Calculated properties

Within DFT (PBEsol), the (110) surface of Y5PtTe4 (I4/mmm) (8.9 Å film) is found to have a DOS within ~0.2 eV of EF of 0.706 states/eV per atom.